First-principles data

| compound | system | method | remark | result |
|---|---|---|---|---|
| otherwise hydrogen-saturated 2×1 silicon (001) surface | band of the Ge-Si stretch of SiH3 bonded to Ge (2 modes per cell) at the reacting site after the step Si2H6(g) → SiH3* + SiH3* (at neighbouring atoms of two dimers in one row (bare Ge and bare Ge)), 2.4 nm² surface cell | rev-vdW-DF2 | not checked against measurements; the product may have lower forms | infrared intensity (per cell, field normal to the surface) 0.0 km/mol |
| GaN(10-10) fully covered with Ga–NH<sub>2</sub> and N–H groups (one adsorbate per top-layer Ga or N) | band of the scissor of NH2 bonded to Ga (6 modes per cell), 1.0 nm² surface cell | rev-vdW-DF2 | not checked against measurements | infrared intensity (per cell, field normal to the surface) 53 km/mol |
| bare Mo(110) | band of the antisymmetric C-H stretch of CH3 bonded to C (2 modes per cell) at the reacting site after the step EtSH → SEt* + H* (EtSH dissociates at a bond to H), 1.1 nm² cell | r2SCAN+rVV10 | not checked against measurements; the product may have lower forms | infrared intensity (per cell, field normal to the surface) 2.9 km/mol |
| (10-10) surface of β-Si<sub>3</sub>N<sub>4</sub> bearing 4.5 NH<sub>2</sub> and 4.5 NH per square nanometer | band of the symmetric N-H stretch of hydrogen-bonded NH2 bonded to Si (6 modes per cell), 1.3 nm² surface cell | rev-vdW-DF2 | not checked against measurements | infrared intensity (per cell, field normal to the surface) 14 km/mol |
| otherwise H-covered 4H-SiC(000-1) with bilayer steps | band of the Si-H stretch of SiH3 bonded to Si (the higher in wavenumber of 2 such; one mode per cell) at the reacting site after the step SiH4(g) → SiH3* + H* (at an atom of a step's edge and the lower terrace's nearest (bare Si and bare C); with very narrow terraces), 2.6 nm² cell | r2SCAN+rVV10 | not checked against measurements; the product may have lower forms | infrared intensity (per cell, field normal to the surface) 0.5 km/mol |
| amorphous SiO<sub>2</sub> with a surface OH density of 4.1 nm⁻² | band of the wag of CH2 bonded to C and N (2 modes per cell) at the reacting site after the step O-H* + O-Hf(NEtMe)3* → (O)2Hf(NEtMe)2* + HNEtMe (earlier: Hf(NEtMe)4 binds at O-H and loses NEtMe as HNEtMe), 1.5 nm² surface cell | rev-vdW-DF2 | not checked against measurements; one small patch, and a learned potential made the glass; the product may have lower forms | infrared intensity (per cell, field normal to the surface) 7.7 km/mol |
| AlN(10-10) fully covered with Al–NH<sub>2</sub> and N–H groups (one adsorbate per top-layer Al or N) | band of the antisymmetric N-H stretch of weakly hydrogen-bonded NH2 bonded to Al (3 modes per cell) at the reacting site after the step N-H* + HfCl4 → N-HfCl3* + HCl, 0.9 nm² surface cell | GGA-PBEsol | not checked against measurements; the product may have lower forms | infrared intensity (per cell, field normal to the surface) 2.1 km/mol |
| pristine Ru(0001) slab | band of the symmetric Si-C stretch of CH3 bonded to Ru and Si (mixed with the skeletal bend at Ru bonded to C, 9 Ru and Si; one mode per cell) at the reacting site before the step Cl* + SiMe3* → SiMe3Cl (earlier: SiMe3Cl dissociates at its bond to Cl), 1.0 nm² surface cell | GGA-PBEsol | not checked against measurements | infrared intensity (per cell, field normal to the surface) 0.6 km/mol |
| Ge(100)-(2×1), with one OH and one H on each dimer, and every OH on the same side of the row | band of the Ge-O stretch of OH bonded to Ge (2 modes per cell) at the reacting site before the step O-H* + HfCl4 → O-HfCl3* + HCl, 1.3 nm² cell | GGA-PBEsol | not checked against measurements; rough, from few k-points | infrared intensity (per cell, summed over both in-plane directions) 77 km/mol |
| hydroxylated wurtzite ZnO(0001), with 5.6 bridging OH per nm² | band of the skeletal bend at Mo bonded to Cl and four O (mixed with the Zn-O stretch of O bonded to Mo and Zn; the higher in wavenumber of 2 such; one mode per cell) at the reacting site after the step O-H* + MoO2Cl2 → O-MoO2Cl* + HCl, 1.1 nm² cell | rev-vdW-DF2 | not checked against measurements; the slab has an unscreened polarization field; the product may have lower forms | infrared intensity (per cell, field normal to the surface) 0.8 km/mol |
| hydroxylated (0001) surface of α-Al<sub>2</sub>O<sub>3</sub> at a bridging OH coverage of 15.3 nm⁻² | band of the O-H stretch of hydrogen-bonded OH bonded to two Al (the 3rd highest in wavenumber of 4 such; one mode per cell) at the reacting site before the step O-H* + O-MoF5* → (O)2MoF4* + HF (earlier: MoF6 binds at O-H and loses F as HF), 1.4 nm² surface cell | GGA-PBEsol | not checked against measurements | infrared intensity (per cell, field normal to the surface) 5.6 km/mol |
| pristine Al(111) slab | band of the Al-Cl stretch of Cl bonded to Al (one mode per cell) at the reacting site after the step MoOCl4 → MoOCl3* + Cl*, 1.1 nm² surface cell | rev-vdW-DF2 | not checked against measurements; the product may have lower forms | infrared intensity (per cell, field normal to the surface) 8.5 km/mol |